compound  symmetry  case  method  result
Ba2 Ga7 In1  P-4m2, #115  neutral O interstitial, 30-atom supercell  HSE  DOS within ~0.4 eV of EF 0.216 states/eV per atom
4Hb-TaS2  -  -  r2SCAN+SOC  DOS within ~0.4 eV of EF 0.500 states/eV per atom
Ag7 Au3 In2  P3m1, #156  neutral In monovacancy (next to 3 Ag, 3 Au and 6 In), 48-site supercell, all Δμ = 0 relative to the elemental phases  MACE-MPA-0 (machine-learned potential)  ΔEf -0.2 eV
CrCo3Rh5  Imm2  -  r²SCAN  calculated bandgap 0.0 eV
zinc-blende CdTe  F-43m  Pb substituting for Cd, 1 in 16  GGA-PBEsol  substitution energy E_sub 0.8 eV
In1 Pd1(100) surface  C2/m, #12  17.7-Å-thick slab  HSE  DOS within ~0.2 eV of EF 0.370 states/eV per atom
Al1 Ga1 Ti1  I41/amd, #141  neutral Al monovacancy, 24-atom supercell  r²SCAN  average outward displacement of the defect's nearest neighbors -0.030 angstrom; displacement d_max of the most displaced host atom 0.073 angstrom
Hf1 Se1 Te1(001) surface  F-43m, #216  10.9-Å-thick slab  DFT-LDA  electron affinity χ 5.3 eV